We ran PBEsol on TiBi<sub>2</sub>RuO<sub>6</sub> in R3 and found that its density is 9.297 g/cm³, its mean distance to the nearest neighbour is 2.055 Å, its lattice constant a is 5.714 Å, its lattice constant c is 12.56 Å and its mean distance from the Ru site to its 6 nearest neighbours is 2.075 Å.
When MgTiCl<sub>6</sub> in P-3 is calculated with HSE06, the density is 2.239 g/cm³, the mean distance to the nearest neighbour is 2.344 Å, the lattice constant a is 6.284 Å and the lattice constant c is 18.53 Å.